crystal; space group; case; method; remark; largest atomic spin magnetic moment [μ_B]; energy relative to the unstrained structure [meV/atom]; avg. in-plane stress (+ = tension) [GPa]
Cd2MnS3; P6_3mc; (11-20) plane strained biaxially by +3%, remaining dimensions unchanged; r2SCAN; not the ground state; 4.496; 17.54; 3.641